First-principles data

Within r2SCAN+D3(BJ)-ATM, the (11-20) face of Y4N3 (No. 166) (8.6 Å film) is found to have a density of states within about 0.2 eV of the Fermi energy of 0.675 states/eV per atom.

Within vdW-DF3-opt2, the (10-10) face of CoW (No. 194) (12.4 Å film) is found to have a density of states within about 0.2 eV of the Fermi energy of 0.987 states/eV per atom.

The (1 1 0) face of PtRh (No. 141) (6.8 Å film) was studied in HSE06, where its density of states within about 0.2 eV of the Fermi energy equals 0.844 states/eV per atom.

Within r²SCAN, IrCoCuAl (F-43m) is found to have a density of states within about 0.2 eV of the Fermi energy of 0.561 states/eV per atom, a mean carrier speed at the Fermi energy of 4.666 10⁵ m/s, a spin polarization near the Fermi level of -51.45 % and a maximum local spin moment of 1.568 μB.